Calculated properties

BiMgO2Cl (P21/m, no. 11); r2SCAN+rVV10; net magnetic moment: 0.00 μB per atom
Cs3Au3As2 (R-3m, no. 166); DFT-r2SCAN; volume: 33.9 Å³ per atom
NaFe2As2 (I4/mmm, no. 139); DFT-r2SCAN; largest atomic moment: 2.88 μB; magnetisation: 0.00 T; size of the spin polarisation at Fermi level: 0.0 %; lead of parallel spins over the best other order: -212 meV per magnetic atom
K5AuSb2 (R-3m, no. 166); r2SCAN+rVV10; formation energy: -0.58 eV per atom
KCo2O3 (P21, no. 4); r2SCAN+U; density: 4.05 g/cm³
Cs2HgF4 (I4/mmm, no. 139); DFT-r2SCAN; density: 5.76 g/cm³; energy above competing phases: -8 meV/atom; cohesive energy: 3.17 eV/atom
ZrCuSi2 (P4/nmm, no. 129); DFT-r2SCAN; formation energy: -0.54 eV per atom
rubidium cyanate (RbOCN) (Pbcm, no. 57); DD-r2SCANH with spin-orbit coupling; computed band gap: 8.67 eV
NaB2F7 (Cm, no. 8); DFT-r2SCAN; formation energy: -3.09 eV per atom
Y3Pt2P2 (R-3m, no. 166); r2SCAN+rVV10; volume: 22.5 Å³ per atom
K4MgTe3O12 (P1, no. 1); DFT-HSE06; computed least direct gap: 3.15 eV
Cd2AsCl (P-4m2); DFT-r2SCAN; computed band gap: 0.91 eV
Cd2Mn3O8 (C2/m), double counting: following, kelvin: 600; PBEsol+DMFT at 600 K, paramagnetic; gap of the paramagnet by DMFT: 2.0 eV; paramagnet's largest lasting local moment along one axis by DMFT: 3.0 μB; largest instantaneous local moment along one axis by DMFT: 3.16 μB
KBa2InTe4 (I-42m, no. 121); DFT-PBE; density: 5.15 g/cm³; energy above competing phases: 56 meV/atom; cohesive energy: 3.28 eV/atom
Th3As2 (Pnma), no spin; DFT-r2SCAN; formation energy: -1.10 eV per atom
FePO3F (Cmc21, no. 36); r2SCAN+U; formation energy: -2.33 eV per atom
Ag2PdCl5 (P-1); DFT-r2SCAN; density: 4.42 g/cm³; energy above competing phases: 12 meV/atom; cohesive energy: 2.67 eV/atom
KY2MnO5 (Immm, no. 71); r2SCAN+U; net magnetic moment: 0.00 μB per atom
O3-type sodium titanium disulfide; DFT-r2SCAN; bulk modulus: 64 GPa
EuCuAs (P63/mmc, no. 194); r2SCAN+rVV10; density: 7.79 g/cm³; energy above competing phases: -68 meV/atom; cohesive energy: 4.19 eV/atom; states at Fermi level: 0.35 per eV per atom
chromium mononitride (CrN) (R-3m, no. 166); DFT-PBE; density: 6.78 g/cm³; energy above competing phases: 57 meV/atom; cohesive energy: 5.16 eV/atom; states at Fermi level: 0.75 per eV per atom [lab value: CrN (cubic, Fm-3m): density 6.14 g/cm³ (theoretical density); CrN (rock-salt, Fm-3m): cohesive energy 5.15 eV per atom]
Ni9O10 (Pmmm, no. 47); r2SCAN+U; largest atomic moment: 1.66 μB; magnetisation: 0.00 T; size of the spin polarisation at Fermi level: 0.0 %; lead of parallel spins over the best other order: -48.4 meV per magnetic atom
ScCrF5 (C2/c, no. 15); r2SCAN+U; largest atomic moment: 3.07 μB; magnetisation: 0.00 T; lead of parallel spins over the best other order: -19 meV per magnetic atom
YOsB2 (Pnma, no. 62); DFT-r2SCAN; density: 10.03 g/cm³; energy above competing phases: -5 meV/atom; cohesive energy: 6.78 eV/atom; states at Fermi level: 0.36 per eV per atom